Computed values

compound & symmetry & system & functional & remark & result \\
\hline
LaScIn6 & P4/mmm & +2.4% biaxial strain in the (001) plane & SevenNet-l3i5 (machine-learned potential) & - & cell volume per atom 26 Å3/atom \\
Ta$_{3}$NbC$_{4}$ & Pm$\bar{3}$m, No. 221 & - & MACE-MPA-0 (machine-learned potential) & without LO-TO splitting & highest Γ-point phonon frequency 540 cm-1 \\